r²SCANh run on Mo2O3 in #167 finished: calculated minimum direct band gap = 0.19 eV, D_calc = 7.45 g/cm³
HSE06 run on SmSb3Se6 in #11 (remark: 4f levels left out) finished: calculated minimum direct band gap = 1.13 eV, calculated energy gap including spin-orbit interaction = 1.00 eV
HSE06, of the electrons alone, at long wavelengths run on AlSiCN in #156 finished: RI = 2.291, optical anisotropy Δn = 0.004
r²SCAN+rVV10 run on Ga3VN20O56(11-1) surface in #5 (remark: perhaps lowered by a distortion) finished: E_surf = 0.19 J m⁻²
RPBE run on full-Heusler AlFeCo2(110) surface finished: E_surf = 2.13 J m⁻²
r2SCAN run on CdS2O6F2 in #147 finished: electronic part of the relative permittivity at the r²SCAN level = 2.28
the study of a defect (r²SCAN, against HSE06's band edges) run on Al2CO in #166, interstitial hydrogen (H(i)) finished: mid-gap defect formation energy in the most favourable chemical-potential limit = 1.78 eV
r2SCAN run on Ga4Ru5Mn in #123 finished: D_calc = 10.37 g/cm³, formation energy with respect to competing phases = 30 meV per atom, cohesive energy = 4.91 eV atom⁻¹, DOS at the Fermi level = 0.64 per eV per atom
r²SCAN, from the Fermi surface run on Al7Cu16Zr6 in #225 finished: average plasma frequency = 2.07 eV
r2SCAN run on MoRu5Ca24O36 in #147 finished: atomic volume = 12.7 Å^3/atom
r²SCAN+rVV10 run on SnBeAg2Te4(112) surface in #82 (remark: may be polar) finished: E_surf = 0.49 J m⁻²
the study of adsorption in HSE06 (starting from r²SCAN's structures) run on ZnNiLa(11-21) surface in #189 finished: HSE06 adsorption energy of COOH = -2.28 eV, HSE06-calculated ΔΔE_ads(COOH − HCOO) = 0.85 eV, HSE06 adsorption energy of HCOO = -3.13 eV
r2SCAN run on Ni6Sc2Ge(001) surface in #12 finished: adsorption energy of intact CO2 (r²SCAN) = -2.12 eV
r2SCAN run on AlCd2AgTe4(101) surface in #121 finished: E_surf = 0.33 J m⁻²
r2SCAN run on NaCN2H in #57 finished: D_calc = 1.84 g/cm³, formation energy with respect to competing phases = 41 meV per atom, cohesive energy = 4.47 eV atom⁻¹
r2SCAN run on Ni3Si4 in #62 finished: G = 67 GPa, Young modulus = 176 GPa
r2SCAN run on Al3Pd2Ti(102) surface in #123 finished: WF = 4.33 eV
r²SCAN+U run on CaMg14FeSi8O32 in P-1 finished: atomic volume = 10.6 Å^3/atom
HSE06 run on SnMgLi2S4 in #31 finished: calculated bandgap = 3.46 eV
r²SCAN+rVV10 run on SnGa7Ba2 in #99 finished: E_f = -0.50 eV atom⁻¹
PBEsol run on IrOsSc2 in #225 finished: D_calc = 12.20 g/cm³, formation energy with respect to competing phases = 17 meV per atom, DOS at the Fermi level = 0.49 per eV per atom
r²SCAN+rVV10 run on Mg2La in #189 finished: net magnetization = 0.00 μ_B/atom
r²SCAN, with faces that a learned potential relaxed and DFT didn't run on Cu7GaAl4 in P-1 finished: E_form of a 5 nm particle from MLFF-relaxed slabs not re-relaxed in DFT = -0.031 eV atom⁻¹
r2SCAN run on W2Sc in #227 (remark: +0.38 eV on another face) finished: r2SCAN adsorption energy difference (H2O minus NH3) = 0.074 eV
BEEF-vdW, on RPBE's structures run on SrNi2Si2N in I4/mmm, (112) surface finished: O adsorption energy (BEEF-vdW) = -1.11 eV, C adsorption energy (BEEF-vdW) = 2.35 eV, BEEF-vdW adsorption energy difference (C minus O) = 3.46 eV
r2SCAN run on SnGaMn in #139 finished: atomic volume = 18.9 Å^3/atom
r2SCAN run on Sn5La4Si2 in #10 finished: average formation energy E_f for a vacancy set = 1.01 eV
r2SCAN run on Pt4Sr2Si2As in #119, interstitial nickel (Ni(i)) finished: binding energy of an extra nickel atom to the host lattice = -0.71 eV, volume occupied by a single inserted Ni atom = 18.9 Å³, net spin moment change of the simulation cell after inserting one nickel atom = 1.06 μB
BEEF-vdW, on RPBE's structures run on Ti6CN2(110) surface in #136 finished: O adsorption energy (BEEF-vdW) = -3.28 eV
r²SCAN+U run on Li12Fe3SnH4P8O32 in #2 finished: G = 37 GPa, Young modulus = 95 GPa
r2SCAN run on Ir2La3B2N3(112) surface in #139 finished: E_surf = 1.23 J m⁻²
HSE06 run on Ba4In6O13 in Iba2 finished: calculated bandgap = 1.76 eV